First-principles data

formula & system & functional & remark & reverse activation barrier from the separately adsorbed products [eV] \\
\hline
the reaction NH3* → NH2* + H* on Ir(211) precovered with 1.6 acac per nm² & 1.82 nm² cell, acac: acetylacetonate & rev-vdW-DF2 & this method missed its lab check on clean surfaces' barriers; the layer has a lower arrangement that the search missed; counts from the reactant's rearranged layer; the search may have missed a lower arrangement of the layer & 1.58 \\